{"formula": "AgNiAuF₆", "sg": "P3̄1c", "xc": "r²SCAN+U", "hole mass (in the ab plane) [m_e]": 7.9, "hole mass (along c) [m_e]": 5.6}
{"formula": "Y₂Ru₅ZnB₂", "sg": "P4/mbm", "xc": "r2SCAN", "width of hyperbolic range [eV]": 0.00, "mean interband ε2 from 800 to 2500 nm": 43}
{"formula": "CrVO4-type VPO₄", "xc": "r²SCAN+U", "elastic constant (C44) [GPa]": 102, "elastic constant (C55) [GPa]": 56.2, "elastic constant (C66) [GPa]": 64.4}
{"formula": "LaCu2Zn", "sg": "R-3m", "xc": "r2SCAN", "interband ε2 (0.5 eV)": 61, "interband ε2 (0.75 eV)": 41, "interband ε2 (1 eV)": 34, "interband ε2 (1.25 eV)": 25, "interband ε2 (1.5 eV)": 21, "interband ε2 (2 eV)": 11}
{"formula": "Sc₅HfN₅", "sg": "C2/m", "xc": "r2SCAN", "shear modulus [GPa]": 146, "Young's modulus [GPa]": 350, "Poisson ratio": 0.20, "density [g/cm³]": 5.71, "hydrostatic bulk modulus [GPa]": 193, "universal anisotropy index": 0.01}
{"formula": "BiAmV₂O₈", "sg": "I4̄m2", "xc": "r²SCAN shifted to the HSE06 gap", "refractive index at 589 nm (across c)": 2.06, "refractive index at 589 nm (along c)": 2.25}
{"formula": "CuNiPuO₆", "sg": "P4₂nm", "xc": "HSE06", "sizes of the largest moments within atomic spheres (Ni) [μB]": 1.56, "sizes of the largest moments within atomic spheres (Pu) [μB]": 1.53, "sizes of the largest moments within atomic spheres (Cu) [μB]": 1.04, "sizes of the largest moments within atomic spheres (O) [μB]": 0.25}
{"formula": "V2Fe3Rh3", "sg": "Pmmm", "xc": "r²SCAN + spin-orbit coupling", "spin magnetisation [T]": 0.69}
{"formula": "Ti3VGa2C2", "sg": "P3m1", "xc": "r2SCAN", "electrons per atom (filled shells, Ga 4p)": 2.3, "band centre from the Fermi level (filled shells, Ga 4p) [eV]": -2.75, "electrons per atom (filled shells, C 2p)": 3.3, "band centre from the Fermi level (filled shells, C 2p) [eV]": -3.78}
{"formula": "YbNi₄Ga", "sg": "Cmmm", "xc": "r2SCAN", "formation energy [eV/atom]": -0.4}
{"formula": "Mg₆CuGa₂", "sg": "P6̄2m", "xc": "r2SCAN", "remark": "metallic, and in good metals electrons carry most of the heat", "bulk over shear modulus": 1.72, "longitudinal sound speed [km/s]": 5.30, "transverse sound speed [km/s]": 3.04, "mean sound speed [km/s]": 3.37, "Debye temperature [K]": 376, "minimum lattice thermal conductivity [W/(m K)]": 0.89}
{"formula": "Nb₂CrMn", "sg": "P4/mmm", "xc": "r2SCAN", "interband ε2 (0.5 eV)": 27, "interband ε2 (0.75 eV)": 29, "interband ε2 (1 eV)": 24, "interband ε2 (1.25 eV)": 25, "interband ε2 (1.5 eV)": 27, "interband ε2 (2 eV)": 31}
{"formula": "Sr2GaSn", "sg": "Amm2", "xc": "r2SCAN", "states at Fermi level with spin-orbit coupling [per eV per atom]": 0.33}
{"formula": "RbPbScF₆", "sg": "Imma", "xc": "r2SCAN", "mean Bader basin volume (Rb) [Å³]": 28.6, "mean Bader basin volume (Pb) [Å³]": 21.4, "mean Bader basin volume (Sc) [Å³]": 8.1, "mean Bader basin volume (F) [Å³]": 16.9}
{"formula": "ZrMnGa", "sg": "Imma", "xc": "r2SCAN", "colour CIELAB (L*)": 75, "colour CIELAB (a*)": 1, "colour CIELAB (b*)": 4, "colour CIELAB (C*)": 4}
{"formula": "Fe2RhIr6", "sg": "P-1", "xc": "r2SCAN", "elastic constant (C11) [GPa]": 517, "elastic constant (C12) [GPa]": 199, "elastic constant (C13) [GPa]": 193, "elastic constant (C22) [GPa]": 509, "elastic constant (C23) [GPa]": 185, "elastic constant (C33) [GPa]": 544}